Simulation summary

## ordered In1.5Ga0.5Br3 in Cmc21, orthorhombic
r²SCAN+rVV10 results
⟨q_Bader⟩(In): 0.73 e
⟨q_Bader⟩(Ga): 1.39 e
⟨q_Bader⟩(Br): -0.60 e

## ThGeO4 in I41/amd, tetragonal
r2SCAN results
average electron effective mass: 0.55 m₀